Computed values

product complex of the gas-phase protolysis Co(Me-amd)2 + HCOOH → Co(Me-amd)(HCOO) + HMe-amd, quartet; HMe-amd: N,N'-dimethylacetamidine, Me-amd: N,N'-dimethylacetamidinate; ωB97X-D3(BJ); Co-N distance (bond that the reaction breaks) 2.03 Å; Co-N Mayer bond order (bond that the reaction breaks) 0.47; H-O distance (bond that the reaction breaks) 1.78 Å; H-O Mayer bond order (bond that the reaction breaks) 0.10; Co-O distance (bond that the reaction forms) 1.99 Å; Co-O Mayer bond order (bond that the reaction forms) 0.61